Computed values

A (11-20) slab of PtNi2Cu3 intermetallic (P-6m2) (6.4 Å thick) was studied in r2SCAN, where its mean density of states in a window of roughly ±0.2 eV centred on EF equals 0.718 states/eV per atom, its spin polarisation near the Fermi level equals -48.62 % and its max. atomic spin moment ms equals 0.851 μB.
Within HISS, a (110) slab of CaMg4La5 intermetallic (P4/mmm) (8.3 Å thick) (remark: doubtful) is found to have a mean density of states in a window of roughly ±0.2 eV centred on EF of 0.867 states/eV per atom.
A (100) slab of CaMg5Ag2 intermetallic (Immm) (5.4 Å thick) was studied in PBEsol (remark: doubtful), where its mean density of states in a window of roughly ±0.2 eV centred on EF equals 0.497 states/eV per atom.
The (11-20) surface of InBiO2 (R-3m) (8.4 Å film) was studied in r2SCAN, where its mean density of states in a window of roughly ±0.2 eV centred on EF equals 0.259 states/eV per atom.